Simulation summary

r2SCAN+rVV10 gives polar orthorhombic (Pca21) Hf0.5Zr0.5O2 with Y on 6.25% of the cation sites and compensating vacancies on 1.56% of the O sites ((111) film at 0% biaxial strain, one quasi-random Hf15Zr15Y2O63 cell, uniform polarization reversal through the tetragonal structure) (remark: not checked against measurements) a switching barrier of 48.5 meV per formula unit, an energy of the reversed state relative to the start, with the dopants left in place of 16.6 meV per formula unit, a spontaneous polarization (half the charge switched along c) of 48.8 μC/cm² and a spontaneous polarization (normal to the film) of 28.4 μC/cm².

DFT-PBEsol gives wz-Ga0.75Sc0.25N with a cation-site La concentration of 8.33% (stress-free, one quasi-random Ga32Sc12La4N48 cell, lowest unconstrained path found for polarization reversal in 48 formula units) (remark: not checked against measurements) a switching barrier of 68.2 meV per formula unit.